Simulation summary

Task: estimate the DFT (r2SCAN) result for Ti$_{\mathrm{Sc}}$ (site 1 of 2) in In$_2$Sc$_2$YN$_5$ (space group R3m, #160) (16.7% Ti substitution).
Answer: theoretical widest gap near the Fermi level 1.481 eV and theoretical gap between filled and empty levels 0.000 eV

Q: What does hybrid DFT (HSE06) give for Sc substituting for Ge in A15 Nb3Ge (space group Pm-3n) (25% Sc)?
A: The density of states within about 0.4 eV of the Fermi level is 0.653 states/eV per atom.

Task: estimate the AM05+SOC result for Si$_{\mathrm{Al}}$ in AlCo$_3$Sc$_2$ (space group R$\bar{3}$m, #166) (1 of 4 replaced).
Answer: density of states within about 0.4 eV of the Fermi level 1.193 states/eV per atom

Q: What does DFT (r2SCAN) give for C$_{\mathrm{N}}$ (next to 3 Hf and 3 Sc) in HfSc$_2$N$_3$ (space group P$\bar{3}$m1, #164) (1 of 12 replaced)?
A: The lattice constant a is 3.195 Å, the lattice constant c is 7.831 Å, the mean distance from the doped site to its 6 nearest neighbours is 2.261 Å and the change in volume per atom is 0.904 %.

Q: What does hybrid DFT (HSE06) give for Ca$_4$BaTe$_3$Se$_2$ (space group Cm, #8)?
A: The energy of mixing from BaCa4Te5 and BaCa4Se5 in the C2/m structure is 17.00 meV/atom.

Q: What does r²SCAN+SOC give for BiCuSrSe$_3$ (space group P2$_1$/m, #11) (remark: doubtful: it includes the strain energy of another functional's geometry)?
A: The formation energy is -0.94 eV per atom.

Task: estimate the r²SCAN+SOC result for a (110)-oriented surface of ZrHfCSi (space group P4/mmm, #123) (12.5 Å thin film).
Answer: work function 4.64 eV

Q: What does optB88-vdW give for neutral Mo$_{\mathrm{i}}$ in Mo$_2$TiWSe$_8$ (space group Pmm2, #25) (24-atom simulation cell, with respect to the elemental phases) (remark: doubtful: it includes the strain energy of another functional's geometry)?
A: The formation energy is 3.03 eV.

Q: What does hybrid DFT (HSE06) give for a (10$\bar{1}$0)-oriented surface of NiMn$_5$ (space group P$\bar{6}$2m, #189) (3.7 Å thin film)?
A: The theoretical band gap is 0.00 eV.

Task: estimate the DFT (LDA) result for a (110)-oriented surface of AlRu$_2$Si (space group P4/mmm, #123) (4.1 Å thin film).
Answer: density of states within about 0.2 eV of the Fermi level 1.128 states/eV per atom

Q: What does DFT-PBEsol give for Ni$_2$Ir$_5$Fe$_2$ (space group C2/m, #12) (remark: not the ground state)?
A: The lowest optical phonon at the zone centre (negative if imaginary) is 102.0 cm⁻¹.

Q: What does vdW-DF give for Mo substituting for In (11-fold site) in Pd2In3 (space group P-3m1) (1 in 18) (remark: doubtful: it includes the strain energy of another functional's geometry)?
A: The substitution energy is 2.21 eV.